DFT results

1. In3 Pt2 Rh2 Sc1 (space group Cm): HSE06 ΔH_mix relative to ScRh4In3 (R-3m) and ScPt4In3 (R-3m) 3.878 meV atom⁻¹